Computed values

initially bare rutile TiO2(110), after adsorbing 2.6 HF per nm², 1.15 nm² cell by r²SCAN+rVV10 (remark: a rebuilt layer, which a real surface needn't reach; from a provisional projection; sensitive to the slab's thickness) => average F–Ti ICOHP of added F bonded to 1 Ti -5.72 eV, mean BO(F–Ti) by ICOBI, added F bonded to 1 Ti 0.82